the aqueous equilibrium [Hg(C6H5N3)(H2O)5]²⁺ ⇌ [Hg(C6H5N3)(OH)(H2O)]⁺ + 3 H2O + H⁺, ligand, in any protonation state: benzotriazole by r2SCAN-D4/SMD//B3LYP-D4 with 12 explicit outer waters (remark: the same calculation in ωB97M-V/SMD missed its lab check; the method's mean absolute error on like measurements is 2.6 log units) => acid dissociation constant (pKa) at 25 °C 0.8
the aqueous equilibrium [Pt(NO3)(H2O)3]⁺ ⇌ [Pt(NO3)(OH)(H2O)2] + H⁺, ligand, in any protonation state: nitrate by ωB97M-V/SMD//B3LYP-D4 with no outer waters and a literature proton hydration energy (remark: this method missed its lab check; the method's mean absolute error on like measurements is 4.1 log units) => acid dissociation constant (pKa) at 25 °C -1.6, standard reaction Gibbs energy at 25 °C -9.1 kJ mol⁻¹